| crystal | space group | system | theory | remark | anisotropic component (A∥ − A_iso)/2 of the ⁹¹Zr hyperfine tensor [MHz] |
|---|---|---|---|---|---|
| baddeleyite (zirconium dioxide) | - | chlorine-yttrium pair (Cl_{O}–Y_{Zr}), charge -1, spin 1/2, on the O site with 3 Zr at a mean 2.09 Å, about C1 symmetry, nucleus: Zr with 7 O at 2.00 to 2.34 Å, 3.29 Å from the atom with the most spin | DD-PBE0 on HSE06 geometries | hardly checked against measurements for such a metal; the orbital term is left out, and may be large; the isotropic part lacks core polarization | -0.54 |
| HZO | Pc | carbon-tungsten pair (C_{O}–W_{Hf}), polar orthorhombic phase, Hf and Zr in alternate (001) planes, charge -1, spin 1/2, on the O site with 1 Hf and 2 Zr at a mean 2.11 Å, about C1 symmetry, nucleus: Zr with 6 O at 2.10 to 2.28 Å and 1 C at 2.15 Å, 3.53 Å from the atom with the most spin | DD-PBE0 on HSE06 geometries | hardly checked against measurements for such a metal; the isotropic part lacks core polarization | 0.90 |